First-principles data

Within DFT (r2SCAN), the (20-1) surface of BaCu3As2 [C2/m] is found to have a vacuum work function of 4.07 eV.